Computed values

Mg₄Ni₉Ge₆ [P6/mmm] | r²SCAN | mean atomic volume: 14 Å³/atom
NbOF [P6₃mc] | DD-RSH-CAM with spin-orbit coupling | computed energy gap: 2.0 eV
Sr₃GeS₂ [C2/m] | r²SCAN+rVV10 | mean atomic volume: 28 Å³/atom
TlCuThTe₃ [Pnma] | HSE06 | magnetic moment per atom: 0.0 μ_B/atom
NbNS [R-3m] | HSE06 | formation energy: -1.0 eV atom⁻¹
Zn₄TiMo₆N₁₂ [P312] | r²SCANh | electronic contribution to the dielectric constant: 13.56 | lowest zone-center optical phonon frequency: 63 1/cm | wavenumber of the highest vibrational mode at the Brillouin zone center with TO–LO splitting: 766 1/cm
vanadium disilicide [Ccce] | r²SCAN | r2SCAN resistivity of a square wire of width 8 nm at room temperature: 49.6 uOhm cm
K₂Ba₂ZrSb₂Te₂ [P2₁/c], temperature: 300 | Boltzmann equation in PET-MAD, on a structure that the potential relaxed and DFT didn't | directionally averaged lattice contribution to the thermal conductivity at room temperature (MLFF + BTE): 0.33 W/m-K | lattice thermal conductivity along the most conductive direction at room temperature from the Boltzmann transport equation with a machine-learned potential: 0.45 W/m-K | lattice contribution to the thermal conductivity at room temperature, minimized over direction (Boltzmann equation, ML interatomic potential): 0.26 W/m-K | κL,max/κL,min at room temperature (MLIP, BTE): 1.72 | average isotopically pure lattice thermal conductivity at room temperature (BTE, machine-learning potential): 0.34 W/m-K | average phonon linewidth-to-frequency ratio at room temperature from the Boltzmann transport equation with a machine-learned interatomic potential: 4.02 %
Mn3Al4Ge2 [Fdd2], double counting: fixed, bands: r2scan, kelvin: 600 | r²SCAN+DMFT at 600 K with a fixed double counting | change in resistivity ρ on lowering the assumed scattering rate from Γ to Γ/10: 31 % | κe(600 K) from paramagnetic DMFT: 1.8 W/m-K
Cu₂Ti₂O₅ [C2/m] | r²SCAN+U | formation energy: -2.4 eV atom⁻¹
BaSrHgGe [P4/nmm] | r²SCAN | κL along the highest-κ direction at room temperature (r2SCAN, BTE): 0.68 W/m-K
Be2SiO4 [R-3] | r²SCAN | formation energy: -3.0 eV atom⁻¹; vs experiment: formation enthalpy = -2145.6 kJ/mol (298 K)
Re4Al3 [I4/mmm] | r²SCAN | computed energy gap: 0.0 eV
MoSi₂N₄ [P6₃/mmc] | HSE06 | computed energy gap: 2.2 eV; vs experiment: MoSi2N4 (P-6m2): band gap = 1.94 eV (film, 2D layer grown by CVD)
LiLuFeH₆ [F4̄3m] | r²SCAN | magnetic moment per atom: 0.0 μ_B/atom
AgAlSi₂P₄ [I4̄2m] | HSE06+D3 | mean atomic volume: 19 Å³/atom
molybdenum dioxydifluoride [R3c] | evGW0 from r²SCAN | smallest direct gap from eigenvalue self-consistent GW0: 6.49 eV
InSn4Sb5 [R3m] | r²SCAN+rVV10, for the best-conducting or the mean polarisation (remark: above a zero of ε1 at 0.57 eV that is too damped to count) | lowest plasmon energy (best-conducting or mean polarization): 14.38 eV
HfI2 [P63/mmc], carriers: holes | full matrix elements in PBEsol, on HSE06's bands | mobility of holes computed using the full matrix elements: 5300 cm²/(V s)
paraelectric LiNbO3 [R-3c] | the Bethe-Salpeter equation (on r²SCAN's bands, from G0W0's gap), with any spin-orbit correction | first bright exciton energy with spin-orbit correction: 3.98 eV
Tb₂O(SeO₃)₂ [P4₂/ncm] | HSE06 (remark: 4f levels left out) | computed minimum vertical gap between the valence and conduction bands: 4.62 eV
lanthanum oxytelluride [I4/mmm] | r²SCAN+rVV10 | computed minimum vertical gap between the valence and conduction bands: 2.57 eV
FeTaN₂ [P6₃/mmc] | r²SCAN | D_calc: 10.96 g/cm3 | energy relative to the most stable decomposition products: 188 meV atom⁻¹ | cohesive energy: 6.24 eV atom⁻¹ | DOS(EF): 0.21 per eV per atom
half-Heusler HfPtGe [F4̄3m] | r²SCAN | magnetic moment per atom: 0.0 μ_B/atom
LaSiP₂F [Pca2₁] | r²SCAN | magnetic moment per atom: 0.0 μ_B/atom
HgCdSn2P4 [I-4] | r²SCAN+rVV10 | bulk modulus B: 68 GPa
AsCl₂F [Pnma] | HSE06+D3 | computed minimum vertical gap between the valence and conduction bands: 5.44 eV | D_calc: 2.79 g/cm3 | energy relative to the most stable decomposition products: 25 meV atom⁻¹
Ba₄Bi₃F₄ [I4/mmm] | r²SCAN+rVV10 | magnetic moment per atom: 0.0 μ_B/atom
PbMo₄Re₂Se₂S₆ [P1̄] | HSE06 | computed minimum vertical gap between the valence and conduction bands: 1.66 eV
Sc₃Zr₃FeInBi [P6̄] | PBEsol | bulk modulus B: 86 GPa
Cd₂InAsS₂ [Cmc2₁] | HSE06 | computed energy gap: 0.6 eV
SrGeSF [R-3m] | r²SCAN+rVV10 | bulk modulus B: 58 GPa